DFT results

compound; symmetry; case; theory; result
ordered GaSe0.25S0.75; Cm; two-dimensional crystal, 1 ML; HSE03; computed band gap 3.10 eV
ordered Sc0.75Ga0.25N(100) slab; I4/mmm; slab thickness = 11.2 Å; DFT-HSE06; computed Eg^dir 2.002 eV